First-principles data

Crystal  Symmetry  Theory  Result
Tl<sub>2</sub>ZrBr<sub>4</sub>Cl<sub>2</sub>  C2/m, No. 12  r2SCAN+rVV10 shifted to the HSE06 gap  refractive index at 589 nm (at 52° from a) 2.17; refractive index at 589 nm (along b) 2.20; refractive index at 589 nm (at 14° from c) 2.23
Ge<sub>3</sub>(PO<sub>4</sub>)F<sub>3</sub>  P1, No. 1  r2SCAN shifted to the HSE06 gap  refractive index at 589 nm (at 43° from a) 1.73; refractive index at 589 nm (at 54° from b) 1.74; refractive index at 589 nm (at 39° from b) 1.77
defect chalcopyrite CdIn<sub>2</sub>Se<sub>4</sub>  -  r2SCAN+rVV10 shifted to the HSE06 gap  refractive index at 589 nm (across c) 2.91; refractive index at 589 nm (along c) 2.93
C<sub>10</sub>H<sub>4</sub>O<sub>2</sub>S<sub>4</sub>  P-1, No. 2  r2SCAN+rVV10 shifted to the HSE06 gap  refractive index at 589 nm (nearly perpendicular to the bc plane) 1.78; refractive index at 589 nm (at 46° from c) 2.48; refractive index at 589 nm (at 39° from b) 3.02
BaSbO<sub>2</sub>I  Cmcm, No. 63  r2SCAN+rVV10 shifted to the HSE06 gap  refractive index at 589 nm (along a) 2.16; refractive index at 589 nm (along b) 2.11; refractive index at 589 nm (along c) 2.21
K2CaUTe4  P2/m  r2SCAN+rVV10 shifted to the HSE06 gap  refractive index at 589 nm (at 31° from c) 2.39; refractive index at 589 nm (along b) 2.64; refractive index at 589 nm (at 13° from a) 2.72
TbCrTeO<sub>6</sub>  P-31c, No. 163  r2SCAN+U shifted to the HSE06 gap  refractive index at 589 nm (across c) 2.00; refractive index at 589 nm (along c) 1.91
RbGeIBr2  P21/m  r2SCAN+rVV10 shifted to the HSE06 gap  refractive index at 589 nm (nearly perpendicular to the ab plane) 1.98; refractive index at 589 nm (along b) 2.07; refractive index at 589 nm (at 4° from a) 2.33